{"formula": "clean Ta(110)", "case": "reaction MoF6 → MoF5* + F* (dissociative adsorption), lateral cell area of 1.23 nm²", "xc": "r2SCAN+rVV10", "remark": "the path was followed in a higher electronic state", "change in the pre-reaction adsorption energy on including ZPE [eV]": -0.03}
{"formula": "otherwise clean InN(10-10)", "case": "reaction NH3(g) + Cl* → NH2* + HCl(g) (exchange with a surface group; the molecule's H atom bonds to the surface group's Cl atom, and the rest of the molecule stays on the surface) at a surface In atom, a neighbouring N bears H, 1.61 nm² cell", "xc": "r2SCAN+rVV10", "change in the pre-reaction adsorption energy on including ZPE [eV]": 0.12, "difference in zero-point energy between the separated products and the separated reactants (products minus reactants) [eV]": -0.07}
{"formula": "(101)-oriented alpha-cristobalite SiO2 with a silanol number of 4.9 OH/nm2 (all single silanols)", "case": "reaction Ga-O-H* + SiMe3(NMe2) → Ga-O-SiMe3* + HNMe2 (next cycle's ligand exchange; following O-H* + GaMe3 → O-GaMe2* + CH4 and then O-GaMe2* + H2O → O-GaMe(OH)* + CH4 and then O-GaMe(OH)* + H2O → O-Ga(OH)2* + CH4; the grafted Ga is bonded to one O and one OH of the surface), lateral cell size 1.63 nm²", "xc": "r2SCAN+rVV10", "remark": "includes a rearrangement of the surface; the starting surface has a lower form", "vibrational zero-point contribution to the adsorption energy ΔE_ads in the pre-reaction complex [eV]": 0.00}
{"formula": "bare Si(100)-p(2×2) with buckled dimers", "case": "reaction SiH2(NHtBu)2 → SiH2(NHtBu)* + NHtBu* (dissociative adsorption), lateral cell size 1.18 nm²", "xc": "r2SCAN+rVV10", "vibrational zero-point contribution to the adsorption energy ΔE_ads in the pre-reaction complex [eV]": 0.04, "zero-point energy correction to ΔE_rxn (separated reactants → product) [eV]": 0.00}
{"formula": "fluorinated (0001)-oriented alpha-phase Al2O3, fluorine areal density 15.3×10¹⁴ cm⁻²", "case": "ligand transfer F* + Al(CH3)3 → CH3* + AlF(CH3)2, which hands CH3 to a top Al atom (originally bonded to 3 O and 3 F; already with 2 CH3 in place of as many F), A = 1.37 nm² per surface cell", "xc": "r2SCAN+rVV10", "ZPE contribution to the adsorption energy of the unreacted adsorbed state [eV]": 0.01}
{"formula": "otherwise H-covered (000-1) surface of 4H-SiC", "case": "reaction GeH4(g) → GeH3* + H* (dissociative adsorption) at two neighbouring top atoms (bare C and bare C), lateral cell area of 0.98 nm²", "xc": "r2SCAN+rVV10", "change in the pre-reaction adsorption energy on including ZPE [eV]": 0.02, "zero-point vibrational energy (ZPVE) correction to the reaction energy of the product relative to the separated reactants [eV]": 0.16}
{"formula": "hydroxylated m-ZrO2(001) with 7.5 bridging OH per nm²", "case": "reaction O-H* + TaCl5 → O-TaCl4* + HCl (first ligand exchange), lateral cell size 1.07 nm²", "xc": "r2SCAN+rVV10", "vibrational zero-point contribution to the adsorption energy ΔE_ads in the pre-reaction complex [eV]": 0.05, "ΔZPVE from isolated reactants to isolated products [eV]": -0.12}
{"formula": "LiF(100) slab", "case": "ligand transfer F* + PCl3 → Cl* + PFCl2, which hands Cl to a top Li atom (originally bonded to 5 F), A = 1.18 nm² per surface cell", "xc": "r2SCAN+rVV10", "ZPE contribution to the adsorption energy of the unreacted adsorbed state [eV]": 0}
{"formula": "bare InAs(110)", "case": "etch step *InCl + HCl(g) → *InCl-Cl + H (on 1 As), where Cl is shared with In (HCl splitting its H-Cl bond; once the site has reacted with 1 HCl), 1.57 nm² cell", "xc": "r2SCAN+rVV10", "ZPE(adsorbed reactant state) − ZPE(separated reactants) [eV]": 0.02, "change in zero-point energy from the separated reactants to the product [eV]": 0.05}
{"formula": "unterminated diamond(100) (2×1) with symmetric surface dimers", "case": "etch step CHF3(g) → CF2 (near the surface, with no covalent bond to it) + F (on 1 C) + H (on 1 C) (CHF3 breaking its C-F bond), 1.01 nm² slab model", "xc": "r2SCAN+rVV10", "remark": "r2SCAN+rVV10's magnetism here may be an artefact", "ZPE(adsorbed reactant state) − ZPE(separated reactants) [eV]": 0.03, "change in zero-point energy from the separated reactants to the product [eV]": -0.04}
{"formula": "clean Co(0001)", "case": "reaction AlMe2(OiPr) → AlMe(OiPr)* + Me* (dissociative adsorption), lateral cell area of 0.84 nm²", "xc": "r2SCAN+rVV10", "change in the pre-reaction adsorption energy on including ZPE [eV]": -0.01, "zero-point vibrational energy (ZPVE) correction to the reaction energy of the product relative to the separated reactants [eV]": -0.03}
{"formula": "θ-TaN(0001) with Ta termination, bare", "case": "etch step HF(g) → F (on 3 Ta) + H (on 3 Ta) (HF breaking its H-F bond), A = 0.89 nm² per surface cell", "xc": "r2SCAN+rVV10", "remark": "its electronic state is in doubt; the surface is metastable, as it has a lower form", "ZPE contribution to the adsorption energy of the unreacted adsorbed state [eV]": 0, "zero-point vibrational energy correction to the reaction energy, separated reactants to product [eV]": 0.00}